DFT results

According to ωB97M-V/SMD//B3LYP-D4, the transition state in the aqueous cleavage of the Ga-N bond of GaCl2(H2O)-NH2 (a cluster model of GaN) by water (3 further explicit waters, in pure water, hydrolysis; at this point: Ga-N breaks) has a Ga-N Wiberg bond order (bond to the leaving group) of 0.11, an intrinsic atomic orbital charge on the central Ga of 1.04 e and an intrinsic atomic orbital charge on the leaving N of -0.83 e.

According to ωB97M-V/SMD//B3LYP-D4, intermediate 2 of the Ga(OH)₂(H₂O)-NHGa(OH)₂(H₂O) + HF₂⁻ reaction in water (Ga–N scission, cluster model of GaN) (3 further explicit waters, etchant at 1 mol/L, a path on which the metal first binds the new group; at this point: with the bond whole and a new group other than water on the metal) has a Ga-N Wiberg bond order (bond to the leaving group) of 0.53, an intrinsic atomic orbital charge on the central Ga of 1.37 e and an intrinsic atomic orbital charge on the leaving N of -0.95 e.

According to ωB97M-V/SMD//B3LYP-D4, the Ga-N scission intermediate (GaN model cluster: Ga(OH)₂(H₂O)-NHGa(OH)₂(H₂O), etchant: F⁻, solvent: water) (3 further explicit waters, etchant at 1 mol/L, a path on which the metal first binds the new group; at this point: with the bond whole and a new group other than water on the metal) has a Ga-N Wiberg bond order (bond to the leaving group) of 0.56, an intrinsic atomic orbital charge on the central Ga of 1.40 e, an intrinsic atomic orbital charge on the leaving N of -0.95 e and a Ga-F Wiberg bond order (new bond) of 0.57.

At the ωB97M-V/SMD//B3LYP-D4 level, the second transition state in the aqueous cleavage of the Ga-N bond of Ga(OH)2(H2O)-NH2 (a cluster model of GaN) by H3PO4 (3 further explicit waters, etchant at 1 mol/L, a path on which the metal first binds the new group; at this point: Ga-N breaks) shows a Ga-N Wiberg bond order (bond to the leaving group) of 0.11, an intrinsic atomic orbital charge on the central Ga of 1.35 e and an intrinsic atomic orbital charge on the leaving N of -0.84 e.

At the ωB97M-V/SMD//B3LYP-D4 level, the transition state in the aqueous cleavage of the Ga-N bond of Ga(OH)2(H2O)-NH2 (a cluster model of GaN) by OH⁻ (3 further explicit waters, etchant at 1 mol/L, hydrolysis; at this point: Ga-N breaks) shows a Ga-N Wiberg bond order (bond to the leaving group) of 0.13, an intrinsic atomic orbital charge on the central Ga of 1.29 e and an intrinsic atomic orbital charge on the leaving N of -0.83 e.

At the ωB97M-V/SMD//B3LYP-D4 level, the second transition state in the aqueous cleavage of the Ga-N bond of Ga(OH)2(H2O)-NHGa(OH)2(H2O) (a cluster model of GaN) by acetic acid (3 further explicit waters, etchant at 1 mol/L, a path on which the metal first binds the new group; at this point: Ga-N breaks) shows a Ga-N Wiberg bond order (bond to the leaving group) of 0.10, an intrinsic atomic orbital charge on the central Ga of 1.32 e and an intrinsic atomic orbital charge on the leaving N of -0.99 e.